Simulation summary

## O vacancy near the interface in HfO2/SiO2/Si(110), within the amorphous HfO2 layer, at a distance of 3.5 Å from its first boundary with SiO2 (interface 2), site with 3 nearest-neighbor Hf
HSE06 results
remark: one site in one model; one charge is only metastable; the glass itself may hold the carrier; the defect moves or rebonds away from this site; a lower structure may be missing; this method missed its lab check; includes rebonding
mass-weighted displacement ΔQ between charge states +2 and +1: 8.2 amu^½ Å